Simulation summary

At the PBEsol level, CaGeNi in P4/nmm shows a formation energy of -0.58 eV/atom.

At the LDA level, a neutral P vacancy in SrAl2P2 in P63/mmc (40-atom cell) (remark: doubtful) shows a net spin moment of the cell of 0.481 μB and a largest spin moment on one atom of 0.018 μB.

At the r²SCAN+SOC level, the point defect Sb_Se (3-fold site) in Se3V2 in P21/m (1 in every 18 substituted) shows a density of states within about 0.4 eV of the Fermi level of 0.691 states/eV per atom.

According to r²SCAN, the neutral point defect Ni_Ir in BIr2NiSc in P4/mmm (30-atom simulation cell) has a mean outward shift of the defect site's first shell of neighbours of -0.109 Å and a largest shift of a host atom of 0.109 Å.

At the SevenNet-0 (machine-learned potential) level, F6RuTl in R-3m (remark: without LO-TO splitting) shows a highest zone-center phonon frequency of 578 cm-1.

In the lab, bulk O3SrTi (Pm-3m) shows a band gap of 3.2 eV (bulk). According to PBEsol, a (1 0 0) slab of O3SrTi in P21/m (5.4 Å slab) has a calculated band gap of 3.57 eV.

According to r²SCAN, a (1 0 0) slab of BLaNPt in P4/nmm (9.5 Å slab) has a surface energy of 1.68 J/m2.

At the HSE06 level, a (0 1 0) slab of FeGeMn in Pmmn (3.8 Å slab) shows a calculated band gap of 0.00 eV.

According to r²SCAN+SOC, a (1 1 0) slab of Fe2InNb in Fm-3m (4.3 Å slab) (remark: doubtful: the reference from which the result counts may be unsound) has a surface energy of 1.47 J/m2.

At the PBEsol level, the (100) surface of Cd3Zn2S5 in C2 (4.5 Å film) shows a calculated band gap of 2.05 eV.

At the PBEsol level, the neutral point defect F_i in Al2As2In3N3 in Cm (vs. pure elements, 30 atoms/cell) shows a formation energy of -2.88 eV.

According to MACE-MPA-0 (machine-learned potential), the neutral point defect V_Ag (site 1 of 3) in Ag6SrZn6 in C2/m (vs. pure elements, 26 atoms/cell) has a formation energy of 0.68 eV.